{"compound": "RuCuLaSrO6", "space_group": "Pc, No. 7", "method": "r2SCAN+U, by a search for non-collinear orders", "total magnetic moment allowing for noncollinear order [μB per formula unit]": 0.00}
{"compound": "C42H22O2N6S8", "space_group": "P-1, No. 2", "method": "rev-vdW-DF2", "magnetic moment [μ_B/atom]": 0.0}
{"compound": "TiNiYS5", "space_group": "P3, No. 143", "method": "r2SCAN+rVV10", "maximum local magnetic moment [μ_B]": 1.07, "volume magnetization μ0M [T]": 0.02, "absolute DOS spin polarization at EF [%]": 61}
{"compound": "PO2", "space_group": "Pnma, No. 62", "method": "HSE06", "calculated bandgap [eV]": 6.7}
{"compound": "SnIrNiMnV4", "space_group": "P4/mmm, No. 123", "system": "treated as non-magnetic", "method": "r2SCAN", "E_f [eV atom⁻¹]": -0.1}
{"compound": "WBa2S5", "space_group": "Pnma, No. 62", "method": "r2SCAN", "calculated smallest valence-to-conduction band separation at the same k-point [eV]": 0.90}
{"compound": "PdRuFe2P4", "space_group": "P63/mmc, No. 194", "method": "r2SCAN+rVV10", "magnetic moment [μ_B/atom]": 0.0}
{"compound": "cobalt diphosphide", "space_group": "Pnnm, No. 58", "method": "r2SCAN+rVV10", "magnetic moment [μ_B/atom]": 0.0}
{"compound": "Nb2TiSrN5", "space_group": "Cmcm, No. 63", "method": "r2SCAN", "magnetic moment [μ_B/atom]": 0.0}
{"compound": "Ru2AuYO6", "space_group": "P-3, No. 147", "method": "r2SCAN", "average volume per atom [Å^3/atom]": 13}
{"compound": "Co4Si3", "space_group": "R-3c, No. 167", "system": "treated as non-magnetic", "method": "r2SCAN", "E_f [eV atom⁻¹]": -0.2}
{"compound": "Ti2Si2O7", "space_group": "P-1, No. 2", "system": "double counting: following, bands: r2scan, kelvin: 600", "method": "r2SCAN+DMFT at 600 K, paramagnetic", "DMFT band gap in the paramagnetic phase [eV]": 2.2, "largest PM-state long-lived site magnetic moment along one axis calculated with DMFT [μ_B]": 0.98, "maximum instantaneous local moment along a single axis (DMFT) [μ_B]": 1.28}